r2SCAN+rVV10//rev-vdW-DF2 gives CHCHCHCC adsorbed on the (111) face of NiSi terminated by both nickel and silicon and already bearing 13.0 silicon adatoms per square nanometer (1.16 nm² cell) (remark: the same calculation in rev-vdW-DF2 missed its lab check on clean surfaces) a formation energy referenced to gas-phase CH$_4$ and H$_2$ of 7.39 eV and a ΔΔE_ads vs. clean surface (positive = weaker binding) of 0.77 eV.
rev-vdW-DF2 predicts that CHCHCHC adsorbed on the Rh(211) surface (remark: this method missed its lab check) has a formation energy referenced to gas-phase CH$_4$ and H$_2$ of 3.23 eV.
HSE06 (relaxed in HSE06) gives amorphous indium gallium zinc oxide (In:Ga:Zn = 2:2:1 in atomic ratio) with interstitial chlorine (at a site where it rests at charge -1 as a chloride ion, with Cl bonded to In at 2.61 Å, In at 2.62 Å, In at 2.90 Å, Fermi level at the conduction band minimum, against ½Cl2) (remark: a learned potential made the glass; not checked against measurements; one site in one model) an energy required to form the defect in charge state -1 of -0.52 eV.
HSE06 (relaxed in HSE06) gives the molecular O$_2$ interstitial defect in a-InGaZnO$_4$ cooled at a rate of 270 K ps⁻¹ (at a site beside a void where it rests at charge 0 as a triplet O2 molecule, with O bonded to no metal, and O bonded to In at 2.59 Å, Fermi level at the conduction band minimum, against O2 gas) (remark: a learned potential made the glass; not checked against measurements, and a related check on crystals missed; without dispersion; one site in one model) an energy required to form the defect in charge state 0 of 0.67 eV, an energy required to form the defect in charge state -1 of -0.39 eV and an energy required to form the defect in charge state -2 of -0.52 eV.